First-principles data

[r²SCAN] Ti4AlC2As (space group P-6m2), [1-100] axis strained uniaxially by +3%: lattice parameter along the a axis = 3.187 Å, c = 12.82 Å, mass density = 4.774 g/cm3, average nearest-neighbor distance = 2.286 Å, shortest Ti nearest-neighbour distance = 2.127 Å, distance from Ti to its farthest first-shell neighbor = 2.189 Å
[GGA-PBE] Pr5Cr2Sb (space group I4/mcm): lattice parameter along the a axis = 8.142 Å, c = 14.11 Å
[GGA-PBE] Ta2N2PCl (space group Pc), biaxial ε∥ = -2%, (010) plane: lattice parameter along the a axis = 5.891 Å, unit-cell edge length b = 5.397 Å, c = 5.452 Å, mass density = 8.942 g/cm3, average nearest-neighbor distance = 2.216 Å, shortest P nearest-neighbour distance = 2.513 Å
[GGA-PBEsol] diindium pentatelluride (space group I4/m): lattice parameter along the a axis = 7.985 Å, c = 7.292 Å, mass density = 6.197 g/cm3, average nearest-neighbor distance = 2.856 Å, shortest In nearest-neighbour distance = 2.829 Å, distance from In to its farthest first-shell neighbor = 2.829 Å
[r²SCAN] TlTi5S8 (space group C2/m), biaxial ε∥ = -1.2%, (001) plane: lattice parameter along the a axis = 17.60 Å, unit-cell edge length b = 3.390 Å, c = 8.986 Å, mass density = 4.478 g/cm3, average nearest-neighbor distance = 2.479 Å, shortest S nearest-neighbour distance = 2.382 Å
[GGA-PBE] Mo2CoNiP2 (space group P-62m), biaxial ε∥ = -0.5%, (0001) plane: lattice parameter along the a axis = 5.779 Å, c = 7.597 Å, mass density = 8.422 g/cm3, average nearest-neighbor distance = 2.276 Å, shortest P nearest-neighbour distance = 2.182 Å, distance from P to its farthest first-shell neighbor = 2.434 Å
[GGA-PBEsol] La2ScInO6 (space group P21/c): lattice parameter along the a axis = 5.668 Å, unit-cell edge length b = 5.853 Å, c = 9.907 Å, mass density = 6.571 g/cm3, average nearest-neighbor distance = 2.154 Å, conventional-cell β = 124.9 degrees
[DFT-LDA] YCI, sheet, +1.5% uniaxial strain in its plane, at right angles to a shortest lattice vector: lattice parameter along the a axis = 3.803 Å, unit-cell edge length b = 7.223 Å, average nearest-neighbor distance = 2.228 Å, thickness between the outermost atoms = 6.811 Å, shortest C nearest-neighbour distance = 1.319 Å, distance from C to its farthest first-shell neighbor = 1.319 Å